Within r2SCAN+rVV10, AuCa3N [Pm-3m] is found to have a formation energy of -0.9 eV/atom. Within r2SCAN+U, MgTi7V7O28S [P1] is found to have a formation energy of -2.7 eV/atom. Hf3SmCaN5 [R3m] was studied in DFT (r2SCAN), where its formation energy equals -1.9 eV/atom. Within r2SCAN+U+rVV10, V7Ba16RbI48 [P-1] is found to have a formation energy of -1.6 eV/atom. AlGd2Li2NaSi2O8F4 [Ibca] was studied in hybrid DFT (HSE06), where its formation energy equals -3.2 eV/atom. Within DFT (r2SCAN), Al2Ru4CsAs2 [P4/mmm] is found to have a formation energy of -0.4 eV/atom. Within hybrid DFT (HSE06), NbSc13Ge7Se7 [R3] is found to have a formation energy of -1.3 eV/atom. Within DFT (r2SCAN), CsSc2Zr14Ga4Si10Sb2 [Cmmm] is found to have a formation energy of -0.9 eV/atom. Within r2SCAN+rVV10, Be4MgSe5 [I-4] is found to have a formation energy of -1.0 eV/atom. Within DFT (r2SCAN), Ag7Cu8Al16S32Br [Cmm2] is found to have a formation energy of -0.9 eV/atom. Within DFT (r2SCAN), InBi3O6 [Ia-3] is found to have a formation energy of -1.3 eV/atom. Within r2SCAN+rVV10, LaAsO3 [P21/m] is found to have a formation energy of -2.7 eV/atom. Y4Lu6Te15 [C2/m] was studied in r2SCAN+D4, where its formation energy equals -1.6 eV/atom. Within DFT (PBEsol), Th3La3Cs2Ge5Se7 [P1] is found to have a formation energy of -1.3 eV/atom. Within hybrid DFT (HSE06), Y3Ta7O22 [P321] is found to have a formation energy of -3.2 eV/atom. Within DFT (r2SCAN), GaMgCuSrSe4 [I-4] is found to have a formation energy of -1.2 eV/atom. Cu2Zr2GeSi [I4mm] was studied in DFT (r2SCAN), where its formation energy equals -0.7 eV/atom. Within hybrid DFT (HSE06), AlCuCs2Cl2F4 [P21/m] is found to have a formation energy of -2.6 eV/atom. Ag3Y [I4/mmm] was studied in DFT (r2SCAN), where its formation energy equals -0.2 eV/atom. Within r2SCAN+rVV10, Sc6Ge7Br [Pmmn] is found to have a formation energy of -0.9 eV/atom. HfWC2 [P63/mmc] was studied in DFT (r2SCAN), where its formation energy equals -0.6 eV/atom. Within HSEsol, zinc orthotitanate [R-3] is found to have a formation energy of -2.3 eV/atom. In experiments on Zn2TiO4 (Fd-3m), the formation enthalpy is -1650 kJ/mol (298 K). Within DFT (r2SCAN), Ir2Sc2Ca3Sr3O12 [R32] is found to have a formation energy of -2.8 eV/atom. Within hybrid DFT (HSE06), SrC2O2N2 [R3c] is found to have a formation energy of -1.3 eV/atom.